Simulation summary

1. beryllium cadmium sulfide BeCd₆S₇ in R3m: HSE06 hybrid DFT calculated minimum direct band gap 2.284 eV
2. calcium tin bismuth oxide CaSnBi₂O₈ in Cmmm: BLYP calculated energy gap 0.00 eV
3. ZrTeSe₄ in C2/m, biaxially strained by +3% in the (100) plane, cell otherwise fixed: v2-sregTM harmonic average of the effective mass of holes over crystal directions 0.209 m_0
4. intermetallic CuNi₂AuIn₂ in Cmmm, uniaxially strained by +3% along [001]: DFT (PBEsol) calculated energy gap 0.00 eV
5. strontium aluminum niobium oxide Sr₂AlNbO₆ in Fm3̄m, uniaxially strained by +2.4% along [111]: DFT (PBEsol) atomic volume 11.9 Å^3/atom
6. VCu6In in P4/mmm: MACE-MPA-0 (machine-learned potential) (remark: not the ground state) atomic volume 13.5 Å^3/atom
7. intermetallic RuAl₃ in P6₃/mmc: r2SCAN meta-GGA electronic density of states near the Fermi level (within about 0.2 eV) 0.243 states/eV per atom
8. Hg₂Be₂SeTe₃ in P3m1: PBEsol+SOC calculated energy gap 0.00 eV
9. Ti₄Ge₂SnPb in P2/m: r2SCAN meta-GGA atomic volume 19.6 Å^3/atom
10. L12 FePd₃ in Pm3̄m, P = 2.5 GPa: HSEsol atomic volume 13.9 Å^3/atom
11. C₆H₈N₂O₂ in P2₁/c, biaxially strained by +2.4% in the (001) plane, cell otherwise fixed: r2SCAN+D4 (remark: doubtful: the cell may not be fully relaxed) m_e* 2.76 m_0
12. In₂B₄PSb₅ in P3m1: PET-MAD-S 1.6 (machine-learned potential) (remark: without LO-TO splitting) highest-frequency Γ mode without LO–TO splitting 636 cm-1
13. intermetallic TiCrIrZn in F4̄3m, -3% [001] uniaxial strain, lateral dimensions fixed: rSCAN magnetic moment per atom 0.75 μB/atom
14. intermetallic AuAgIn₂ in P3m1: DFT (PBEsol) electronic density of states near the Fermi level (within about 0.2 eV) 0.389 states/eV per atom, mean magnitude of the group velocity on the Fermi surface 8.066 10⁵ m/s
15. yttrium tungsten copper oxide YW₄Cu₃O₁₂ in Im3̄: SevenNet-l3i5 (machine-learned potential) (remark: without LO-TO splitting) highest-frequency Γ mode without LO–TO splitting 650 cm-1
16. ScInGe in Cmcm: DFT (PBEsol) enthalpy of formation -0.46 eV atom⁻¹
17. C₁₆H₄F₁₀N₄ in P1̄: r2SCAN+D3(BJ) (remark: doubtful) m_e* 3.40 m_0
18. intermetallic Ta₂W₃Ti₂ in R3̄m: OFR2 calculated energy gap 0.00 eV
19. silver aluminum selenide AgAlSe₂ in R3m: HSE06 hybrid DFT (remark: doubtful: it includes the strain energy of another functional's geometry) enthalpy of formation -0.59 eV atom⁻¹
20. C₁₄H₁₄N₄O₄ in P1̄, biaxially strained by +4.5% in the (100) plane: r2SCAN meta-GGA (remark: doubtful) m_e* 7.32 m_0
21. RhTeBr in P3m1: BEEF-vdW enthalpy of formation -0.51 eV atom⁻¹
22. intermetallic SrMgAg₂Ga₂ in P3̄m1: OFR2 (remark: doubtful: it includes the strain energy of another functional's geometry) enthalpy of formation -0.31 eV atom⁻¹
23. platinum nickel germanide Pt₇NiGe₄ in C2/m, constrained to the Co₇NiGe₄ lattice: HSE03 electronic density of states near the Fermi level (within about 0.4 eV) 0.351 states/eV per atom
24. intermetallic Pt₃Ag₅ in Cmmm: OFR2 electronic density of states near the Fermi level (within about 0.2 eV) 0.463 states/eV per atom